Simulation summary

With GGA-PBEsol, we obtain for Cd4SSeTe2 (space group Pm) (-1.5% biaxial strain in the (001) plane) a d_max from Te to its first coordination shell of 2.797 Å and an εzz (z normal to the (001) plane) of 1.658 %. Calculations on MgZnTe2 (space group No. 166) with r²SCAN yield an atomic volume of 25.0 Å³ per atom.